DFT results

Compound, Symmetry, Theory, Remark, Result
Tb4TeS3, P63/mmc, r²SCAN, -, volume 23 Å³ per atom
(103) AcPd₂Al₅ surface, "Immm, no. 71", r²SCAN, -, surface energy 1.2 J/m²
CeRh₂Au, "Fm-3m, no. 225", r²SCAN, -, density 12.70 g/cm³; energy above competing phases 143 meV/atom; cohesive energy 5.12 eV/atom; states at Fermi level 0.56 per eV per atom
ZnInAsTe, "R3m, no. 160", DD-r2SCANH with spin-orbit coupling, -, excess of the least direct gap over the band gap by DD-r2SCANH 0.00 eV
In₄Sb₂Se₉, "P2₁/m, no. 11", a fit to the RPA's screening (on r2SCAN's bands), -, inverse range of the screening 1.19 Å⁻¹
MgTiN2, R-3m, "the study of doping limits (r2SCAN, against HSE06's band edges)", -, n-type doping limit below the conduction-band bottom -0.28 eV; p-type doping limit above the valence-band top 0.81 eV; lower doping limit -0.28 eV
(100) B2 ScZn surface, "Pm-3m, no. 221", r2SCAN+rVV10, -, surface energy 1.8 J/m²
(110) CdZn₃Te₄ surface, "P-43m, no. 215", band alignment in G0W0 (on r2SCAN's bands), -, ionisation energy by G0W0 6.22 eV; electron affinity by G0W0 at the most stable face 3.95 eV
Ca₃VN₃, "Cmcm, no. 63", DD-r2SCANH, -, excess of the least direct gap over the band gap by DD-r2SCANH 0.00 eV
Ni₆GeSi, "P4/mmm, no. 123", r²SCAN, the magnetic order is undecided, net moment 0.0 μB per atom
MgBeSi2As4, I-4, r2SCAN+rVV10, -, shear modulus 43 GPa; Young's modulus 109 GPa
(0001) Ta₅Si₃N surface, "P6₃/mcm, no. 193", r²SCAN, -, surface energy 2.4 J/m²